First-principles data

H-covered Ge(111), reaction GeH3SiH3(g) + H* → SiH3* + GeH4(g) (exchange with a surface group; the two bonds swap partners) at a surface Ge atom, 1.25 nm² cell by r2SCAN+rVV10 -> d(Si–Ge) at the TS (bond formed) 2.86 Å, d(Ge–H) at the TS (bond formed) 1.92 Å, transition-state interatomic distance of the Si–Ge bond broken in the reaction 2.75 Å, transition-state interatomic distance of the Ge–H bond broken in the reaction 2.20 Å, lower bound on ν‡ (imaginary mode, absolute value) 970 cm⁻¹